## NiZn$_3$ (space group I4/mmm)
rMS-RPBEl results
cell volume per atom: 12.7 Å³/atom

## CI2Se4 (space group Pna21), at 4 GPa
r²SCAN+rVV10 results
cell volume per atom: 25.2 Å³/atom

## NbNi$_8$ (space group I4/mmm)
PBEsol results
near-Fermi-level density of states (DOS, window half-width ≈ 0.2 eV): 1.309 states/eV per atom
near-E$_F$ spin polarization: -17.34 %
maximum site-projected spin moment: 0.116 Bohr magnetons

## O$_4$Pb$_3$ (space group Pbam)
TPSS results
E$_{onset}$ (α = 10 μm⁻¹): 2.429 eV
R(589 nm): 25.04 %
index of refraction at 589 nm: 2.973
k at 589 nm: 0.284
index of refraction at 193 nm: 1.844
k at 193 nm: 1.828
measured: O4Pb3 (P42/mbc): refractive index 2.42 (at 589 nm)